Calculated properties

CaCu₄In (space group F4̄3m, cubic) | DFT-PBEsol | VRH Poisson's ratio 0.307 | longitudinal sound velocity v_l (polycrystalline) 4.601 km/s | polycrystalline shear wave velocity 2.429 km/s | θ_D from elastic constants 326.4 K
Al₂BRh₆ (space group Fm3̄m, cubic) | TM | calculated VBM–CBM gap 0.00 eV
BaBeCaSb₂ (space group Cmc2₁, orthorhombic), ε_biax = -1.6% in the (100) plane | DFT (r2SCAN) | a 4.607 angstrom | unit-cell parameter b 17.69 angstrom | cell parameter along the c axis 7.241 angstrom | ρ_calc 4.839 g cm⁻³ | nearest-neighbor distance averaged over all atoms 2.896 angstrom | minimum distance from Sb to its nearest neighbors 2.652 angstrom
Cd₅PbS₆ (space group R3, rhombohedral) | AM05 | E_f -0.51 eV/atom